First-principles data

We ran r2SCAN+U fit to orders on VLiPO$_{4}$ [Cmcm] (transition: Néel) and found that its θ$_{CW}$ (fit to energies of magnetic configurations) is -381 K, its spin-wave bandwidth from exchange constants fitted to magnetic orderings is 62 meV and its spin-wave velocity v$_{sw}$ from exchange constants fitted to different magnetic orders is 28.5 km s⁻¹.
We ran r2SCAN+rVV10 fit to orders on Cr$_{3}$TeBr$_{7}$ [P3m1] (transition: Curie) and found that its θ$_{CW}$ (fit to energies of magnetic configurations) is 231 K.
We ran r2SCAN+U fit to orders on divanadium trioxide [Cmc2$_{1}$] (transition: Curie) and found that its θ$_{CW}$ (fit to energies of magnetic configurations) is 289 K, its spin-wave bandwidth from exchange constants fitted to magnetic orderings is 116 meV and its spin-wave stiffness D from energy mapping is 146 meV Å². Measurements on V2O3 (R-3c) find a Curie-Weiss temperature of -600 K (fit above the metal-insulator transition).
When VTiCsF$_{6}$ [Imma] (transition: Curie) is calculated with r2SCAN fit to orders, the θ$_{CW}$ (fit to energies of magnetic configurations) is 96 K, the spin-wave bandwidth from exchange constants fitted to magnetic orderings is 78 meV and the spin-wave stiffness D from energy mapping is 77 meV Å².
When Mn$_{3}$Cd$_{2}$O$_{8}$ [C2/m] (transition: Curie) is calculated with r2SCAN+U fit to orders, the θ$_{CW}$ (fit to energies of magnetic configurations) is 94 K, the spin-wave bandwidth from exchange constants fitted to magnetic orderings is 28 meV and the spin-wave stiffness D from energy mapping is 14 meV Å².
When MoLiF$_{4}$ [I4$_{1}$md] (transition: Néel) is calculated with r2SCAN+U fit to orders, the θ$_{CW}$ (fit to energies of magnetic configurations) is -3 K, the spin-wave bandwidth from exchange constants fitted to magnetic orderings is 1 meV and the spin-wave velocity v$_{sw}$ from exchange constants fitted to different magnetic orders is 0.2 km s⁻¹.
When VCsH$_{3}$ [P6$_{3}$/mmc] (transition: Néel) is calculated with r2SCAN+rVV10 fit to orders, the θ$_{CW}$ (fit to energies of magnetic configurations) is -1569 K, the spin-wave bandwidth from exchange constants fitted to magnetic orderings is 248 meV and the spin-wave velocity v$_{sw}$ from exchange constants fitted to different magnetic orders is 92.7 km s⁻¹.
When Ba2Ag2NiO2Se2 [I4/mmm] (transition: Néel) is calculated with r2SCAN fit to orders, the θ$_{CW}$ (fit to energies of magnetic configurations) is -420 K, the spin-wave bandwidth from exchange constants fitted to magnetic orderings is 118 meV and the spin-wave velocity v$_{sw}$ from exchange constants fitted to different magnetic orders is 46.8 km s⁻¹.
When FeNi$_{3}$O$_{4}$ [Cmmm] (transition: Néel) is calculated with r2SCAN+U fit to orders, the θ$_{CW}$ (fit to energies of magnetic configurations) is -274 K and the spin-wave bandwidth from exchange constants fitted to magnetic orderings is 123 meV.
When FeHgRbF$_{6}$ [F$\bar{4}$3m] (transition: Néel) is calculated with r2SCAN+U fit to orders, the θ$_{CW}$ (fit to energies of magnetic configurations) is -102 K, the spin-wave bandwidth from exchange constants fitted to magnetic orderings is 8 meV and the spin-wave velocity v$_{sw}$ from exchange constants fitted to different magnetic orders is 5.1 km s⁻¹.
When rubidium ferrite [P4$_{1}$2$_{1}$2] (transition: Néel) is calculated with r2SCAN+U fit to orders, the θ$_{CW}$ (fit to energies of magnetic configurations) is -1435 K, the spin-wave bandwidth from exchange constants fitted to magnetic orderings is 137 meV and the spin-wave velocity v$_{sw}$ from exchange constants fitted to different magnetic orders is 42.7 km s⁻¹.
When Fe$_{2}$Zn$_{2}$Ba$_{4}$O$_{9}$ [C2] (transition: Néel) is calculated with r2SCAN fit to orders, the θ$_{CW}$ (fit to energies of magnetic configurations) is -1010 K, the spin-wave bandwidth from exchange constants fitted to magnetic orderings is 92 meV and the spin-wave velocity v$_{sw}$ from exchange constants fitted to different magnetic orders is 37.9 km s⁻¹.
We ran r2SCAN+U fit to orders on Co$_{2}$NiO$_{3}$ [P$\bar{3}$m1] (transition: Néel) and found that its θ$_{CW}$ (fit to energies of magnetic configurations) is -219 K, its spin-wave bandwidth from exchange constants fitted to magnetic orderings is 108 meV and its spin-wave velocity v$_{sw}$ from exchange constants fitted to different magnetic orders is 23.0 km s⁻¹.
We ran r2SCAN+U fit to orders on Mo$_{2}$KF$_{7}$ [Fm$\bar{3}$m] (transition: Néel) and found that its θ$_{CW}$ (fit to energies of magnetic configurations) is -376 K, its spin-wave bandwidth from exchange constants fitted to magnetic orderings is 64 meV and its spin-wave velocity v$_{sw}$ from exchange constants fitted to different magnetic orders is 22.6 km s⁻¹.
We ran r2SCAN+U fit to orders on CrCs$_{3}$F$_{5}$ [P4/mbm] (transition: Curie) and found that its θ$_{CW}$ (fit to energies of magnetic configurations) is 100 K and its spin-wave bandwidth from exchange constants fitted to magnetic orderings is 26 meV.
We ran r2SCAN+U fit to orders on sodium ferrite [C2] (transition: Néel) and found that its θ$_{CW}$ (fit to energies of magnetic configurations) is -1240 K, its spin-wave bandwidth from exchange constants fitted to magnetic orderings is 125 meV and its spin-wave velocity v$_{sw}$ from exchange constants fitted to different magnetic orders is 38.0 km s⁻¹.